Computed values

Ge2Sb2Se5 (R3m) | rVV10 (remark: without LO-TO splitting) | top zone-centre optical mode: 205 cm^-1
Zn3S2Te (P3m1), -1.5% biaxial strain in the (0001) plane | hybrid DFT (HSE06) | calculated minimum direct band gap: 1.204 eV
Pt2Rh3Al5 (P4/mmm) | DFT (r2SCAN) | calculated density: 10.11 g/cm³ | ⟨dNN⟩: 2.602 angstrom | lattice parameter along the a axis: 3.073 angstrom | cell length c: 14.51 angstrom | mean distance between the platinum site and the 8 closest atoms: 2.633 angstrom
MgCdZnTeO6 (R3) | DFT (r2SCAN) | reciprocal of the direction-averaged inverse hole effective mass: 2.421 mₑ
ScAsO4 (Pbcn) | SevenNet-0 (machine-learned potential) | Voigt–Reuss–Hill shear modulus: 33.91 GPa | Hill-averaged Young's modulus: 94.20 GPa | highest Γ-point phonon frequency of the simulation cell: 832.6 cm^-1 | νH: 0.389 | polycrystalline longitudinal sound velocity: 6.367 km s⁻¹ | polycrystalline shear wave velocity: 2.715 km s⁻¹
MgLa2SnO6 (R-3) | SOGGA | minimum optical phonon frequency ω_min at the Γ point (imaginary modes negative): -53.75 cm^-1
Ag2CdSnS4 (I-42m) | PET-MAD-S 1.6 (machine-learned potential) | mean κ_lat (T = 300 K): 0.623 W/mK | basal-plane (⊥ c) lattice thermal conductivity at room temperature: 0.706 W/mK | c-axis lattice thermal conductivity at room temperature: 0.456 W/mK | average lattice thermal conductivity of the isotopically pure crystal at room temperature: 0.626 W/mK
CdZn4SeTe4 (Imm2) | vdW-DF3-opt2 | reciprocal of the direction-averaged inverse hole effective mass: 0.170 mₑ
BaBTe3 (P1) | DFT (r2SCAN) | me*: 1.53 mₑ
Ca3SeO6 (R-3) | DFT (PBEsol) | static dielectric constant κ: 15.4
KNaMg2Bi2 (P4mm) | AM05 | cell volume per atom: 31.7 Å3/atom
IrPt2Fe (Pmmm) | hybrid DFT (HSE06) (remark: not the ground state; doubtful) | minimum optical phonon frequency ω_min at the Γ point (imaginary modes negative): 89.52 cm^-1